DFT results

Formula & Space group & Functional & Result \\
\hline
C10H17N3O5S & P21 & r2SCAN+rVV10 & a-axis hole mass mh,a 2.0 mₑ \\
ScNb5C3 & C2/m & r²SCAN & mean imaginary dielectric constant ε₂ due to interband transitions at wavelengths of 800 to 2500 nm 34 \\
Y12Cu5Bi & Immm, #71 & r²SCAN & mean atomic volume 26.3 Å³/atom \\
LaZn2Al4 & Cmmm, #65 & r²SCAN & reflectivity for light of wavelength 450 nm 68 %; reflectivity for light of wavelength 550 nm 70 %; reflectivity for light of wavelength 633 nm 72 %; reflectivity for light of wavelength 650 nm 72 % \\
BaGa2Sn3 & P6/mmm, #191 & r²SCAN & ε2 at 0.5 eV excluding the intraband (Drude) term 147; ε2 at 0.75 eV excluding the intraband (Drude) term 87; ε2 at 1 eV excluding the intraband (Drude) term 51; ε2 at 1.25 eV excluding the intraband (Drude) term 32; ε2 at 1.5 eV excluding the intraband (Drude) term 28; ε2 at 2 eV excluding the intraband (Drude) term 19 \\
BaPdSb & I41md, #109 & r2SCAN+rVV10 & color coordinate L* 70; CIELAB a* -3; CIE b* 16; metric chroma C*ab 16 \\
V3Ru5 & Cmmm & r²SCAN & maximum ρλ over the transport axes 15.0 ×10⁻¹⁶ Ω m² \\
CoSbTe & P213, #198 & r²SCAN & Bader volume averaged over Co sites 13.1 Å3; Bader volume averaged over Sb sites 22.7 Å3; Bader volume averaged over Te sites 25.2 Å3 \\
Ag2CuSnS4 & I-4, #82 & r²SCAN & N(EF) including spin-orbit coupling 0.65 per eV per atom \\
LiNiGeO4 & Imma, #74 & r2SCAN+U & n(O 2p) per atom summed over filled states 5.0; occupied O 2p band centre relative to the VBM -3.51 eV \\
BSeF & R3m, #160 & r2SCAN+rVV10 shifted to the HSE06 gap & real part of the refractive index at 589 nm with the electric field perpendicular to c 2.35; refractive index at 589 nm for light polarized along c 1.80 \\
RbIn2AcCl6 & R3, #146 & r2SCAN+rVV10 & Vzz at the Rb nucleus 3.17 ×10²¹ V/m²; electric field gradient asymmetry η at the rubidium nucleus 0.00; magnitude of e²qQ/h at the Rb site 10.2 MHz; highest pure quadrupole resonance frequency of rubidium 5.12 MHz; Vzz at the Ac nucleus 16.6 ×10²¹ V/m²; electric field gradient asymmetry η at the actinium nucleus 0.00 \\